## Ni7UO2(BO4)2(BO3)2 (space group Pnnm)
DFT-HSE06 results
theoretical least direct gap: 2.32 eV
theoretical band gap with spin-orbit coupling: 2.18 eV

## Na$_{6}$Si$_{2}$S$_{7}$ (space group C2/c, no. 15)
DFT-r2SCAN results
nearest neighbours (Si–S): 2.10 Å
nearest neighbours (Na–S): 2.70 Å

## AcAlIrO6 (space group P312)
DFT-r2SCAN results
sizes of spin moments (with spin-orbit coupling, Ir): 1.06 μB
sizes of spin moments (with spin-orbit coupling, O): 0.16 μB

## YRuGa$_{2}$ (space group P2$_{1}$/m, no. 11)
DFT-r2SCAN results
mean interband ε2 from 800 to 2500 nm: 33